Computed values

ordered Ga0.5In0.5As0.5Sb0.5 (#156) (+1.5% (11-20) biaxial strain) was studied in PBE0+SOC, where its strain-induced change in total energy equals 5.050 meV atom⁻¹ and its mean in-plane normal stress in the tension-positive convention equals 1.774 GPa. N2 O1 Sn1 Ti4 (#187) was studied in OFR2, where its average volume per atom equals 11.9 A^3/atom. Al1 As1 In3 N2 P1 (#1) was studied in DFT-HSE06, where its calculated direct band gap equals 0.986 eV. Within DFT-r2SCAN, F1 Sc1 Se1 (#129) is found to have an average electron effective mass of 0.52 m_e.